formula, space group, case, functional, remark, result, measured
α-PbO2-type CaCl2, -, "Bi_Ca, 1 out of 8", r2SCANh, -, calculated width of the largest electronic gap close to EF 2.852 eV; calculated electronic gap between occupied and empty levels 1.927 eV; M_tot per cell 1 μB; largest local magnetic moment (spin contribution) 0.442 μB, "undoped CaCl2 (Pnnm): band gap 10.5 eV (single crystal, XPS and quantum yield)"
beta-PbO2, "P42/mnm, #136", "Br_O, 1 out of 16", r²SCAN, -, calculated electronic gap between occupied and empty levels 0.000 eV, -
Nb3MoCu2Al6, P3m1, -, OFR2, -, average DOS within approximately ±0.4 eV of the Fermi level 0.336 states/eV per atom, -
MoNiB2, P21/m, "(010) surface, 4.5 Å film", HSE, -, calculated band gap 0.00 eV, -
TiAl3, "I4/mmm, #139", "Zr_Ti (site 1 of 2), x_Zr = 25%", mBEEF, -, average DOS within approximately ±0.4 eV of the Fermi level 0.359 states/eV per atom, -
CaYO4 (0 1 0), "Cm, #8", 5.6-Å-thick slab, r²SCAN, -, average nearest-neighbor distance 1.899 angstrom; slab thickness between the outermost nuclei 5.511 angstrom; shortest nearest-neighbor distance 1.328 angstrom, -
Si2Te3, -, "Al_Si (4-fold site) in a sheet, 1 out of 16", HSE, -, E_vac − EF 4.87 eV, -
La2InGe, "Amm2, #38", -, SOGGA, doubtful: it includes the strain energy of another functional's geometry, ΔEf -0.66 eV atom⁻¹, -
Pb2TaRuO6 (11-20), "R-3, #148", 11.3-Å-thick slab, GGA-PBEsol, -, calculated band gap 0.00 eV, -
Co3Si, Cmcm, "(001) surface, 3.6 Å film", PBEsol+DMFT, -, largest long-lived d-shell local moment in the paramagnetic state 1.530 μB; largest instantaneous d-electron local moment 1.834 μB; quasiparticle mass enhancement 1/Z 3.154, -
Mg2V2O7, "C2/c, #15", -, HSEsol, -, calculated width of the largest electronic gap close to EF 4.697 eV; calculated electronic gap between occupied and empty levels 4.697 eV, -
Hf4ZrS6Se4, "P3m1, #156", "Zr_Hf[0] (site 2 of 4), 45-atom host supercell", HSE06+D3(BJ), -, calculated width of the largest electronic gap close to EF 1.256 eV; calculated electronic gap between occupied and empty levels 1.256 eV, -
Ba4CaAl5Sn, P-6m2, "neutral Ba interstitial, 33-atom cell", DFT-LDA, -, average DOS within approximately ±0.4 eV of the Fermi level 0.415 states/eV per atom, -
TaPt2Ni, "Pmmn, #59", -, PET-OMat-S (machine-learned potential), -, cell volume per atom 14.8 Å³ per atom, -
Ba2CrO3F, P4/nmm, "(100) surface, 7.9 Å film", r2SCAN+rVV10, doubtful: it includes the strain energy of another functional's geometry, γ_surf 1.07 J/m^2, -
Tl4ZrTe4 (1 1 0), "C2/m, #12", 4.0-Å-thick slab, DFT-LDA, -, ionization energy 4.49 eV, -